When the etch step (*O)3Si(CH3) + HF(g) + HF(g) → (*O)2SiF(CH3) + *OH + HF(g) (HF breaking the Si-O back bond, with a second HF as the proton's relay) on amorphous SiO2 surface bearing 4.1 Si-CH3 groups per square nanometer (Si center with bond distances of 1.61, 1.64 and 1.66 Å to O and 1.84 Å to C before reaction, 1.66 Å bond cleaved, 1.45 nm² simulation cell) is calculated with r²SCAN+rVV10 (remark: not checked against measurements; may include the release of crowding strain; one patch of a glass that a learned potential made; one site of one small amorphous model), the reaction energy (from the separated reactants to the separated products) is -1.67 eV and the reaction energy (from the separated reactants to the adsorbed products, before desorption) is -2.06 eV.

When the reaction Ge-O + H2 → Ge-H + H-O of one molecule with one Ge-O bond in amorphous GeO2 network (mean value for 3 representative bonds) is calculated with r²SCAN+rVV10 (remark: this method missed its lab check on reaction energies; a learned potential made the glass; reducing the cations instead may be far more favourable), the reaction energy (from the free gas and the empty glass, negative if favourable) is 0.39 eV.

We ran rev-vdW-DF2 on the reaction IrCp(CO)2* → Ir(cyclo[CCHCHCHCH])(CO)2* + H* on Al/Ir-terminated IrAl(110) (remark: this method puts whole depositions too far uphill) and found that its reaction energy (each species adsorbed separately) is -0.27 eV.

We ran rev-vdW-DF2 on MoO(NH3)Cl4(ad) → MoO(NH3)Cl3(ad) + Cl(ad) on β-Mo2N(001) (Mo/N-terminated) (remark: this method puts whole depositions too far uphill) and found that its reaction energy (each species adsorbed separately) is -2.38 eV.

We ran HSE06-D3(BJ)//r²SCAN+rVV10 on the ligand transfer O* + SF4 → O-SF3* + F*, which hands F to a top Y atom (originally bonded to 5 O) on bare bixbyite Y2O3(111) (1.94 nm² cell) (remark: not checked against measurements; the ligand ends on another atom) and found that its reaction energy (from the separated reactants to the product, at the best site found) is -3.92 eV.

We ran RPBE//rev-vdW-DF2 on the reaction Ti(NH3)Cl3* → Ti(HCl)(NH2)Cl2* on N/Ti-terminated TiN(100) (remark: this method puts whole depositions too far uphill) and found that its reaction energy (each species adsorbed separately) is 1.31 eV.

We ran rev-vdW-DF2//r²SCAN+rVV10 on the reaction [C2H5O]* + Hf(NMe2)4 → NMe2* + [C2H5O]Hf(NMe2)3 (Hf(NMe2)4 = tetrakis(dimethylamido)hafnium) at a full inhibitor layer of ethanol (bound by EtOH + OH* → C2H5O* + H2O; 5.4 per nm²) on a-Al2O3 with a surface OH coverage of 7.2 per nm² (surface cell area 1.11 nm²) (remark: not checked against measurements; one patch of a glass that a learned potential made; the separated products may be too high; the slab has a lower form) and found that its reaction energy (from the separated reactants to the separated products) is 0.91 eV.

We ran rev-vdW-DF2 on Si(CH3)2(OH)* → Si(CH3)2* + OH* on Ru(0001) (remark: not checked against measurements) and found that its reaction energy (each species adsorbed separately) is 0.34 eV.

When NO* dissociation to N* and O* on δ-Ni2Si(100) with Ni termination (indexed with b < a < c) is calculated with rev-vdW-DF2 (remark: not checked against measurements), the reaction energy (each species adsorbed separately) is -1.40 eV.

When the reaction Rh(Me-amd)(CO)2* → Rh(CO)2* + Me-amd* on Rh(111) (Me-amd: N,N'-dimethylacetamidinate) is calculated with r²SCAN+rVV10//rev-vdW-DF2 (remark: this method puts whole depositions too far uphill; the slab's lower magnetic state isn't used), the reaction energy (each species adsorbed separately) is -0.12 eV.

When the reaction Si-C + H2O → Si-OH + H-C of one molecule with one Si-C bond in Si42C10O64 model of amorphous silicon oxycarbide containing 9 at.% carbon and no hydrogen (lowest value found among bonds of this type) is calculated with PBE0-D3(BJ) on r²SCAN+rVV10 geometries (remark: the same calculation in r2SCAN+rVV10 missed its lab check on reaction energies; the glass is a bond-switching model), the reaction energy (from the free gas and the empty glass, negative if favourable) is -2.01 eV.

When the reaction Zr-O + H2O → Zr-OH + H-O of one molecule with one Zr-O bond in amorphous Zr2Al2O7 network (one bond chosen for a low-lying TS, d(Zr–O) = 2.18 Å, ∠Zr–O–Zr = 104° and 133° from this bond, 6 O on the attacked Zr, 3 Zr on the leaving O) is calculated with r²SCAN+rVV10 (remark: this method missed its lab check on reaction energies; a learned potential made the glass; other bonds change too; the search is unsure in glasses with a metal; the attacked bond doesn't fully break), the reaction energy (from the free gas and the empty glass, negative if favourable) is -0.52 eV.

We ran RPBE//rev-vdW-DF2 on the surface reaction HCOO_ads → HCO_ads + O_ads on single-crystal Mo(110) (remark: not checked against measurements) and found that its reaction energy (each species adsorbed separately) is -1.43 eV.

When the reaction C2H6* → C2H5* + H* on Al-terminated θ-CuAl2(001) is calculated with r²SCAN+rVV10//rev-vdW-DF2 (remark: not checked against measurements), the reaction energy (each species adsorbed separately) is 0.33 eV.

We ran optB88-vdW//rev-vdW-DF2 on the reaction CH3CH2CH2CH2* → CH3CH2CH2CH* + H* on Pt(111) (remark: not checked against measurements) and found that its reaction energy (each species adsorbed separately) is 0.15 eV.

We ran rev-vdW-DF2 on the reaction HCl* → Cl* + H* on Al/Ni-terminated NiAl(110) precovered with 8.5 O per nm² (0.94 nm² cell) (remark: not checked against measurements; the surface itself rearranges; the layer rearranges into a higher form than its reference, and a lower one may exist) and found that its reaction energy (each species adsorbed separately) is -0.48 eV.

When the reaction Cl* + H* → HCl(g) (recombinative desorption) at the two atoms of one dimer (Si-Cl and Si-H) on otherwise H-covered Si(001)-2×1, calculated in a cell of four dimers (1.18 nm² cell) is calculated with HSE06-D3(BJ)//r²SCAN+rVV10 with a ωB97M-V cluster correction (remark: not checked against measurements), the reaction energy (to the separated products) is 3.12 eV.

When surface decomposition of SiBr2Cl* to SiBr2* + Cl* on the Si termination of Mo5Si3(110) is calculated with r²SCAN+rVV10//rev-vdW-DF2 (remark: not checked against measurements), the reaction energy (each species adsorbed separately) is -0.92 eV.

When the etch step HF(g) → F (on 1 Hf) + H (on 1 O) (HF splitting its H-F bond, starting over Hf and O) on fluorinated monoclinic HfO2(001), with 7.6 bridging F per nm² (1.06 nm² supercell) is calculated with rev-vdW-DF2//r²SCAN+rVV10 (remark: not checked against measurements; the surface is metastable, as it has a lower form), the reaction energy (from the separated reactants to the product) is -1.43 eV.

We ran rev-vdW-DF2 on surface decomposition of SiHBr2* to SiBr2* + H* on the Si termination of NbSi2(10-12) (remark: not checked against measurements) and found that its reaction energy (each species adsorbed separately) is -0.24 eV.

When the etch step *IrO + *O → IrO2(g) (the Ir is an adatom, and takes O from the terrace) on Ir(111) with 3.9 O/nm² on the terrace (1.02 nm² supercell) is calculated with RPBE//r²SCAN+rVV10 (remark: not checked against measurements; the open-shell product is less sure), the reaction energy (to the separated products) is 2.43 eV and the desorption energy of the gaseous product is 2.17 eV.

When Al(acac)I* + I* formation from Al(acac)I2* at the Al/Sc-terminated (111) facet of Al3Sc (acac: acetylacetonate) is calculated with r²SCAN+rVV10//rev-vdW-DF2 (remark: this method puts whole depositions too far uphill), the reaction energy (each species adsorbed separately) is -0.11 eV.

When the loss of one H atom from adsorbed CH3CH(CH3)NCCHN to the Al/Co-terminated CoAl(110) surface, leaving CH3C(CH3)NCCHN* and H* is calculated with rev-vdW-DF2 (remark: not checked against measurements), the reaction energy (each species adsorbed separately) is -0.55 eV.

We ran r²SCAN+rVV10//rev-vdW-DF2 on the surface reaction BHBr_ads → BBr_ads + H_ads on single-crystal W(110) (remark: not checked against measurements) and found that its reaction energy (each species adsorbed separately) is -0.19 eV.